Calculated properties

[r²SCAN] Sr2Zn3In5 in Ibam: average Bader charge of Sr = 1.38 e, average Bader charge of Zn = -0.34 e, average Bader charge of In = -0.35 e
[GW (G0W0@r²SCAN)] Sr2Ti3O8 in C2/m: calculated VBM–CBM gap = 5.0 eV
[r²SCAN] Ti₄CrSb₂ in I4/mcm: Ti 3d PDOS per atom integrated over occupied states = 2.9, centre of gravity of the occupied Ti 3d states with respect to the Fermi energy = -1.50 eV, Cr 3d PDOS per atom integrated over occupied states = 5.2, centre of gravity of the occupied Cr 3d states with respect to the Fermi energy = -1.76 eV, Sb 5s PDOS per atom integrated over occupied states = 1.6, centre of gravity of the occupied Sb 5s states with respect to the Fermi energy = -9.63 eV
[r²SCAN+U+rVV10 shifted to the HSE06 gap] HgV₂Cl₄ in C2/m: static refractive index n(0) = 1.89, electronic contribution to the dielectric constant = 3.58, n at 589 nm = 1.96, optical anisotropy Δn in the long-wavelength limit = 0.155, birefringence Δn at 589 nm = 0.216, Abbe's number = 16
[r²SCAN+rVV10] AgSn₂Bi in R-3m: real part ε_1 of the complex permittivity for 633 nm light = -30, Im(ε) at 633 nm = 14
[r²SCAN] PrPdSn in P-62m: elastic stiffness constant C11 = 146 GPa, elastic stiffness constant C12 = 56.0 GPa, elastic stiffness constant C13 = 72.9 GPa, elastic stiffness constant C33 = 140 GPa, elastic stiffness constant C44 = 50.5 GPa
[r²SCAN+rVV10] Rb₂Pa₂S₅ in Cmce: magnitude of m_s(Pa) with SOC = 0.71 Bohr magnetons, total spin moment (SOC included) = 1.85 μB per formula unit
[r²SCAN+U] LiNpICl4 in C2/m: volume = 36 A^3/atom
[r²SCAN] PtAg₂Zn in P4/mmm: N(E_F) with SOC = 0.24 per eV per atom
[r²SCAN] Ca3Ta3NbN8 in R-3m: average Bader charge of Ca = 1.42 e, average Bader charge of Ta = 2.45 e, average Bader charge of Nb = 2.31 e, average Bader charge of N = -1.74 e
[r²SCAN+rVV10] C₁₃H₁₆Cl₃NO₇ in P-1: volume = 10 A^3/atom
[r²SCAN] Ca2Ag3Ga4Sn in P-4m2: CIE 1976 lightness = 78, a* value = 0.00, CIE 1976 b* coordinate = -5, CIELAB chroma = 5